When a surface Ta atom (bonded to 3 N, and to Cl and Mo of the adsorbate; 0.1 Å above the adsorbate-free surface's top heavy atom) beside reacted MoCl5 (split into Cl2Mo (on Ta) and 3 × Cl (on Ta)) on bare θ-TaN(0001), ending in Ta (1.12 nm⁻² coverage) is calculated with r2SCAN+rVV10 (remark: the surface is metastable, as it has a lower form; other products may be lower), the shortest Ta–N bond length is 2.23 Å, the largest bond length d(Ta–N) is 2.30 Å, the interatomic distance of the Ta-Cl bond (substrate to adsorbate) is 2.56 Å and the interatomic distance of the Ta-Mo bond (substrate to adsorbate) is 2.98 Å.